Computed values

formula	symmetry	system	theory	unit-cell edge length a [angstrom]	density [g/cc]	mean distance to the closest neighbouring atom [angstrom]	shortest S nearest-neighbour distance [angstrom]	longest center-to-vertex distance in the S coordination polyhedron [angstrom]	ΔV/V_0 [%]	observed
zinc-blende ZnS	F-43m, cubic	3 GPa	PBE	5.379	4.158	2.329	2.329	2.329	-3.918	ZnS (cubic (-43m), F-43m) at ambient pressure: density = 4.087 g/cm³ (single crystal); ZnS (sphalerite, F-43m) at ambient pressure: a = 5.423 Å (contains 0.16 wt% Fe)